ordered ScSe0.5S0.5(11-20) surface (No. 160), film thickness 9.1 Å / HSE06 (remark: doubtful: it includes the strain energy of another functional's geometry) / surface energy σ: 1.1 J m⁻²
Mg2Pd3Zn(110) surface (No. 123), film thickness 4.2 Å / PBEsol / surface energy σ: 1.4 J m⁻²
Ti2TaMo6(001) surface (No. 12), film thickness 8.2 Å / r2SCAN / surface energy σ: 3.0 J m⁻²
Ti6SnSb2(10-10) surface (No. 189), film thickness 18.6 Å / r2SCAN / surface energy σ: 1.6 J m⁻²
Zr3S(110) surface (No. 82), film thickness 15.2 Å / PET-OMat-S (machine-learned potential) / surface energy σ: 1.3 J m⁻²
Li3In2(10-11) surface (No. 166), film thickness 11.7 Å / WC (remark: doubtful: it includes the strain energy of another functional's geometry) / surface energy σ: 0.8 J m⁻²
Rb2MgZn2Se4(010) surface (No. 12), film thickness 6.0 Å / PBEsol / surface energy σ: 0.5 J m⁻²
WMoCrC3 (P3m1), (11-20) surface, 5.7 Å film / HSEsol (remark: doubtful: it includes the strain energy of another functional's geometry) / surface energy σ: 3.9 J m⁻²
Sc5FeZn4(110) surface (No. 123), film thickness 6.8 Å / HSE06 (remark: doubtful: it includes the strain energy of another functional's geometry) / surface energy σ: 1.3 J m⁻²
Ca4RhAu3(10-10) surface (No. 166), film thickness 7.2 Å / N12 (remark: doubtful: it includes the strain energy of another functional's geometry) / surface energy σ: 0.8 J m⁻²
CaMn4Ge6(001) surface (No. 121), film thickness 8.7 Å / MACE-MPA-0 (machine-learned potential) / surface energy σ: 1.2 J m⁻²
Sc2FeAl4Ge2(100) surface (No. 139), film thickness 8.0 Å / PBEsol / surface energy σ: 1.6 J m⁻²